Within DD-r²SCANH with spin-orbit coupling, Ba2CeZrO6 in C2/m is found to have a DD-r2SCANH minimum direct gap minus fundamental gap of 0.02 eV.